Calculated properties

When a neutral vacancy on the Ge sublattice (V$_{Ge}$) in orthorhombic W$_{3}$Ge$_{2}$Si$_{4}$ (space group Fmm2, #42) (simulation box of 27 atoms) is calculated with vdW-DF, the density of states within about 0.4 eV of the Fermi energy is 0.345 states/eV per atom.